r2SCAN+rVV10 predicts that CaLaBi6 (space group P4/mmm) has an enthalpy of formation of -0.53 eV per atom.
r²SCAN predicts that Y4CuC2S (space group P-6m2) has an enthalpy of formation of -0.86 eV per atom.
r2SCAN+rVV10 predicts that the potassium strontium yttrium iodide KSr2YI8 (space group P2/m) has an enthalpy of formation of -1.75 eV per atom.
r²SCAN predicts that the strontium manganese nitride SrMnN2 (space group P21/c) has an enthalpy of formation of -0.81 eV per atom.